Simulation summary

HSE06 on r²SCAN geometries run on GaP (F-43m) at a substitutional Te doping level of 7.7×10²⁰ cm⁻³ (P-site dopant fraction x = 3.12%), periodically repeated neutral dopants, lattice constants fixed at the undoped r2SCAN values, no SOC (remark: this method missed its lab check) finished: optical effective mass for the same electron doping modeled by a rigid Fermi-level shift in the undoped host = 0.420 m0, unscreened Drude plasma frequency of the pure host with equivalent rigid-band electron doping = 1.59 eV
LAK on r²SCAN geometries run on InAlP2 (P-4m2) with Si on 6.25% of the Al sites (6.8×10²⁰ cm⁻³), ordered alloy, periodic array of neutral dopants, at the undoped r2SCAN lattice, no spin-orbit coupling (remark: the same calculation in HSE06 missed its lab check; the sampled k-points may miss some valleys) finished: m*_e,opt of the undoped host at matched carrier density with jellium compensation = 0.463 m0, unscreened ω_p of the jellium-compensated pristine host at equal electron concentration = 1.42 eV
LAK on r²SCAN geometries run on SiGe (F-43m) at a substitutional V doping level of 7.3×10²⁰ cm⁻³ (Si-site dopant fraction x = 3.12%), chemically ordered alloy, periodic neutral impurities, r2SCAN lattice of the undoped host, spin-orbit coupling neglected (remark: the same calculation in HSE06 missed its lab check) finished: plasma effective mass of holes (undoped host, rigid bands, same carrier density) = 0.334 m0, unscreened free-carrier plasma energy from rigid emptying of the undoped host's valence bands to the same hole concentration = 1.74 eV
r2SCAN run on c-Si (Fd-3m) at a substitutional Be doping level of 7.7×10²⁰ cm⁻³ (atomic fraction 1.56%), periodically repeated neutral dopants, lattice constants fixed at the undoped r2SCAN values, no SOC (remark: the same calculation in HSE06 missed its lab check) finished: plasma effective mass of holes (undoped host, rigid bands, same carrier density) = 0.393 m0, unscreened free-carrier plasma energy from rigid emptying of the undoped host's valence bands to the same hole concentration = 2.33 eV
TASK on r²SCAN geometries run on AlSb:C (F-43m, [C] = 1.1×10²¹ cm⁻³, 6.25% of the Sb sublattice), non-SOC calculation, ordered array of charge-neutral dopants, undoped r2SCAN+rVV10 cell parameters (remark: the same calculation in HSE06 missed its lab check) finished: plasma effective mass of holes (undoped host, rigid bands, same carrier density) = 0.435 m0, unscreened free-carrier plasma energy from rigid emptying of the undoped host's valence bands to the same hole concentration = 1.84 eV
r2SCAN run on c-Si (Fd-3m) at a substitutional In doping level of 3.9×10²⁰ cm⁻³ (atomic fraction 0.781%), periodically repeated neutral dopants, lattice constants fixed at the undoped r2SCAN values, no SOC (remark: the same calculation in HSE06 missed its lab check) finished: plasma effective mass of holes (undoped host, rigid bands, same carrier density) = 0.343 m0, unscreened free-carrier plasma energy from rigid emptying of the undoped host's valence bands to the same hole concentration = 1.25 eV
LAK on r²SCAN geometries run on BAs (F-43m) with Mg on 3.12% of the B sites (1.1×10²¹ cm⁻³), periodic array of neutral dopants, at the undoped r2SCAN lattice, no spin-orbit coupling (remark: the same calculation in HSE06 missed its lab check) finished: plasma effective mass of holes (undoped host, rigid bands, same carrier density) = 0.357 m0, unscreened free-carrier plasma energy from rigid emptying of the undoped host's valence bands to the same hole concentration = 2.10 eV
TASK on r²SCAN geometries run on Si3Ge (P-4m2) with Tl on 12.5% of the Ge sites (1.5×10²¹ cm⁻³), ordered alloy, periodic array of neutral dopants, at the undoped r2SCAN lattice, no spin-orbit coupling (remark: the same calculation in HSE06 missed its lab check) finished: plasma effective mass of holes (undoped host, rigid bands, same carrier density) = 0.344 m0, unscreened free-carrier plasma energy from rigid emptying of the undoped host's valence bands to the same hole concentration = 2.46 eV
HSE06 on r²SCAN geometries run on SiGe:Cd (F-43m, [Cd] = 1.5×10²¹ cm⁻³, 6.25% of the Ge sublattice), chemically ordered alloy, periodic neutral impurities, r2SCAN lattice of the undoped host, spin-orbit coupling neglected (remark: this method missed its lab check) finished: plasma effective mass of holes (undoped host, rigid bands, same carrier density) = 0.388 m0, unscreened free-carrier plasma energy from rigid emptying of the undoped host's valence bands to the same hole concentration = 3.23 eV
LAK on r²SCAN+rVV10 geometries run on HfS2 (P-3m1) with 5.56% Cl substitution for S (1.7×10²¹ cm⁻³), bulk layered structure, periodically repeated neutral impurities, r2SCAN+rVV10 lattice of the pure host, spin-orbit coupling not included (remark: the same calculation in HSE06 missed its lab check) finished: optical effective mass for the same electron doping modeled by a rigid Fermi-level shift in the undoped host = 0.752 m0, unscreened Drude plasma frequency of the pure host with equivalent rigid-band electron doping = 1.74 eV
HSE06 on r²SCAN geometries run on α-Ga2O3 (R-3c) with Si on 6.25% of the Ga sites (2.6×10²¹ cm⁻³), periodic array of neutral dopants, at the undoped r2SCAN lattice, no spin-orbit coupling (remark: this method missed its lab check) finished: optical effective mass for the same electron doping modeled by a rigid Fermi-level shift in the undoped host = 0.513 m0, unscreened Drude plasma frequency of the pure host with equivalent rigid-band electron doping = 2.64 eV
r2SCAN run on AlAs (F-43m) with C on 1.56% of the As sites (3.4×10²⁰ cm⁻³), periodic array of neutral dopants, at the undoped r2SCAN lattice, no spin-orbit coupling (remark: the same calculation in HSE06 missed its lab check) finished: plasma effective mass of holes (undoped host, rigid bands, same carrier density) = 0.539 m0, unscreened free-carrier plasma energy from rigid emptying of the undoped host's valence bands to the same hole concentration = 0.935 eV
HSE06 on r²SCAN geometries run on BP (F-43m) at a substitutional C doping level of 6.7×10²⁰ cm⁻³ (P-site dopant fraction x = 1.56%), periodically repeated neutral dopants, lattice constants fixed at the undoped r2SCAN values, no SOC (remark: this method missed its lab check) finished: plasma effective mass of holes (undoped host, rigid bands, same carrier density) = 0.398 m0, unscreened free-carrier plasma energy from rigid emptying of the undoped host's valence bands to the same hole concentration = 1.52 eV
TASK on r²SCAN geometries run on cubic SrTiO3 (Pm-3m) with Y on 6.25% of the Sr sites (1.0×10²¹ cm⁻³), periodic array of neutral dopants, at the undoped r2SCAN lattice, no spin-orbit coupling (remark: the same calculation in HSE06 missed its lab check; forms that distort the whole host were lower) finished: optical effective mass for the same electron doping modeled by a rigid Fermi-level shift in the undoped host = 0.761 m0, unscreened Drude plasma frequency of the pure host with equivalent rigid-band electron doping = 1.38 eV
r2SCAN run on GaP:C (F-43m, [C] = 1.5×10²¹ cm⁻³, 6.25% of the P sublattice), periodically repeated neutral dopants, lattice constants fixed at the undoped r2SCAN values, no SOC (remark: the same calculation in HSE06 missed its lab check) finished: plasma effective mass of holes (undoped host, rigid bands, same carrier density) = 0.483 m0, unscreened free-carrier plasma energy from rigid emptying of the undoped host's valence bands to the same hole concentration = 2.10 eV
r2SCAN run on α-Ga2O3 (R-3c) with Ce on 3.12% of the Ga sites (1.3×10²¹ cm⁻³), periodic array of neutral dopants, at the undoped r2SCAN lattice, no spin-orbit coupling (remark: the same calculation in HSE06 missed its lab check; dopant states pin the Fermi level, so the carrier count is an estimate) finished: optical effective mass for the same electron doping modeled by a rigid Fermi-level shift in the undoped host = 0.324 m0, unscreened Drude plasma frequency of the pure host with equivalent rigid-band electron doping = 1.10 eV
r2SCAN run on AlSb (F-43m) with Te on 6.25% of the Sb sites (1.1×10²¹ cm⁻³), periodic array of neutral dopants, at the undoped r2SCAN+rVV10 lattice, no spin-orbit coupling (remark: the same calculation in HSE06 missed its lab check; the sampled k-points may miss some valleys) finished: m*_e,opt of the undoped host at matched carrier density with jellium compensation = 0.413 m0, unscreened ω_p of the jellium-compensated pristine host at equal electron concentration = 1.89 eV
HSE06 on r²SCAN geometries run on BAs (F-43m) with Ge on 1.56% of the As sites (5.7×10²⁰ cm⁻³), periodic array of neutral dopants, at the undoped r2SCAN lattice, no spin-orbit coupling (remark: this method missed its lab check) finished: plasma effective mass of holes (undoped host, rigid bands, same carrier density) = 0.334 m0, unscreened free-carrier plasma energy from rigid emptying of the undoped host's valence bands to the same hole concentration = 1.53 eV
TASK on r²SCAN geometries run on BAs (F-43m) at a substitutional Mg doping level of 5.7×10²⁰ cm⁻³ (B-site dopant fraction x = 1.56%), periodically repeated neutral dopants, lattice constants fixed at the undoped r2SCAN values, no SOC (remark: the same calculation in HSE06 missed its lab check) finished: plasma effective mass of holes (undoped host, rigid bands, same carrier density) = 0.292 m0, unscreened free-carrier plasma energy from rigid emptying of the undoped host's valence bands to the same hole concentration = 1.64 eV
LAK on r²SCAN geometries run on BAs:C (F-43m, [C] = 2.3×10²¹ cm⁻³, 6.25% of the B sublattice), periodically repeated neutral dopants, lattice constants fixed at the undoped r2SCAN values, no SOC (remark: the same calculation in HSE06 missed its lab check) finished: optical effective mass for the same electron doping modeled by a rigid Fermi-level shift in the undoped host = 0.419 m0, unscreened Drude plasma frequency of the pure host with equivalent rigid-band electron doping = 2.74 eV
HSE06 on r²SCAN geometries run on GaP (F-43m) at a substitutional S doping level of 7.7×10²⁰ cm⁻³ (P-site dopant fraction x = 3.12%), periodically repeated neutral dopants, lattice constants fixed at the undoped r2SCAN values, no SOC (remark: this method missed its lab check) finished: optical effective mass for the same electron doping modeled by a rigid Fermi-level shift in the undoped host = 0.420 m0, unscreened Drude plasma frequency of the pure host with equivalent rigid-band electron doping = 1.59 eV
TASK on r²SCAN geometries run on GaP:Te (F-43m, [Te] = 1.5×10²¹ cm⁻³, 6.25% of the P sublattice), periodically repeated neutral dopants, lattice constants fixed at the undoped r2SCAN values, no SOC (remark: the same calculation in HSE06 missed its lab check) finished: optical effective mass for the same electron doping modeled by a rigid Fermi-level shift in the undoped host = 0.399 m0, unscreened Drude plasma frequency of the pure host with equivalent rigid-band electron doping = 2.31 eV
LAK on r²SCAN geometries run on AlAs:Be (F-43m, [Be] = 1.4×10²¹ cm⁻³, 6.25% of the Al sublattice), periodically repeated neutral dopants, lattice constants fixed at the undoped r2SCAN values, no SOC (remark: the same calculation in HSE06 missed its lab check) finished: plasma effective mass of holes (undoped host, rigid bands, same carrier density) = 0.593 m0, unscreened free-carrier plasma energy from rigid emptying of the undoped host's valence bands to the same hole concentration = 1.78 eV
r²SCAN on r²SCAN+rVV10 geometries run on 2H-MoSe2 (P63/mmc) with a substitutional Br_Se density of 6.7×10²⁰ cm⁻³ (2.08% of the Se sublattice), bulk layered structure, periodically repeated neutral impurities, r2SCAN+rVV10 lattice of the pure host, spin-orbit coupling not included (remark: the same calculation in HSE06 missed its lab check; the sampled k-points may miss some valleys) finished: m*_e,opt of the undoped host at matched carrier density with jellium compensation = 0.673 m0, unscreened ω_p of the jellium-compensated pristine host at equal electron concentration = 1.17 eV